{"formula": "KRb2TeF", "sg": "P4/mmm", "xc": "DFT (PBEsol)", "volume [Å³/atom]": 31.4}
{"formula": "Ra4BiP3H4", "sg": "R3m", "xc": "PET-MAD-S 1.6 (machine-learned potential)", "volume [Å³/atom]": 28.3}
{"formula": "LiLaAg2", "sg": "R-3m", "xc": "DFT (PBEsol)", "volume [Å³/atom]": 22.4}
{"formula": "Pd7Sb", "sg": "Fm-3m", "xc": "DFT-LDA", "volume [Å³/atom]": 14.8}